According to RPBE, ordered Sr$_{0.5}$Ca$_{0.5}$ (Pmma, #51) (remark: doubtful: it includes the strain energy of another functional's geometry) has an alloy formation energy referenced to the P63/mmc phases of strontium and calcium of 12.38 meV atom⁻¹.